At the PW91 level, tetragonal InCuPt2 (P4/mmm, no. 123) (uniaxial [100] strain of -1%) shows an electronic density of states near the Fermi level (within about 0.2 eV) of 0.273 states/eV per atom.
At the PBE+D3(BJ) level, trigonal Mo2TaS3Se3 (P3m1, no. 156) shows an electronic density of states near the Fermi level (within about 0.2 eV) of 0.268 states/eV per atom.
According to r2SCAN, Mn6Zn2BN (P4/mmm) has an electronic density of states near the Fermi level (within about 0.2 eV) of 0.396 states/eV per atom, a spin polarization around the Fermi energy of -16.06 % and a largest local magnetic moment (spin contribution) of 3.002 μ_B.
According to LAK, orthorhombic InNiZr2Li (Cmmm, no. 65) (ε_biax = +1% in the (001) plane) has an electronic density of states near the Fermi level (within about 0.2 eV) of 0.752 states/eV per atom, an E_strained − E_unstrained of 0.966 meV atom⁻¹ and a mean in-plane stress σ∥ (positive = tensile) of 0.972 GPa.
According to PBE, hexagonal Pd4GeSi (P-6m2, no. 187) (in the unit cell of Ni4GeSi) has an electronic density of states near the Fermi level (within about 0.2 eV) of 0.341 states/eV per atom.
According to r2SCAN, trigonal MoW2HfN4 (P-3m1, no. 164) (ε_biax = -1.5% in the (10-10) plane) has an electronic density of states near the Fermi level (within about 0.2 eV) of 0.333 states/eV per atom, an E_strained − E_unstrained of 10.99 meV atom⁻¹ and a mean in-plane stress σ∥ (positive = tensile) of -11.07 GPa.
At the PBEsol level, triclinic In2AuSb2 (P-1, no. 2) (ε_biax = +0.75% in the (001) plane) shows an electronic density of states near the Fermi level (within about 0.2 eV) of 0.392 states/eV per atom, an E_strained − E_unstrained of 1.069 meV atom⁻¹ and a mean in-plane stress σ∥ (positive = tensile) of 0.867 GPa.
At the SCAN level, cubic EuTe (Fm-3m, no. 225) (remark: doubtful) shows an electronic density of states near the Fermi level (within about 0.2 eV) of 0.411 states/eV per atom and a spin polarization around the Fermi energy of 94.57 %.
At the PBEsol level, rhombohedral Co3GeSnS2 (R-3m, no. 166) (-1.5% (0001) biaxial strain, out-of-plane dimension fixed) shows an electronic density of states near the Fermi level (within about 0.2 eV) of 0.624 states/eV per atom, a largest local magnetic moment (spin contribution) of 0.000 μ_B, an E_strained − E_unstrained of 5.958 meV atom⁻¹ and a mean in-plane stress σ∥ (positive = tensile) of -4.579 GPa.
According to PBEsol, TiWCr2C2 (P4mm) (-1.5% uniaxial strain along [110]) has an electronic density of states near the Fermi level (within about 0.2 eV) of 0.604 states/eV per atom, an E_strained − E_unstrained of 4.641 meV atom⁻¹ and a uniaxial stress σ (positive in tension) of -9.224 GPa.
According to PBE, HfZrTiN3 (P3m1) has an electronic density of states near the Fermi level (within about 0.2 eV) of 0.343 states/eV per atom.
According to PBE, tetragonal Hf5CN4 (I4/mmm, no. 139) (uniaxial [110] strain of -3%) has an electronic density of states near the Fermi level (within about 0.2 eV) of 0.273 states/eV per atom, an E_strained − E_unstrained of 20.75 meV atom⁻¹ and a uniaxial stress σ (positive in tension) of -19.87 GPa.
At the PBE level, trigonal In3Ni2 (P-3m1, no. 164) shows an electronic density of states near the Fermi level (within about 0.2 eV) of 0.330 states/eV per atom.
At the PBEsol level, hexagonal TaEr (P-6m2, no. 187) shows an electronic density of states near the Fermi level (within about 0.2 eV) of 3.577 states/eV per atom, an avg. Fermi velocity vF of 1.089 10⁵ m/s, a spin polarization around the Fermi energy of -68.04 % and a largest local magnetic moment (spin contribution) of 2.499 μ_B.
According to PBE, monoclinic NiPd2PtSi4 (Pm, no. 6) (uniaxial [010] strain of +3%) has an electronic density of states near the Fermi level (within about 0.2 eV) of 0.251 states/eV per atom.
According to PBEsol, La2ScFeO6 (P4/mmm) has an electronic density of states near the Fermi level (within about 0.2 eV) of 0.397 states/eV per atom.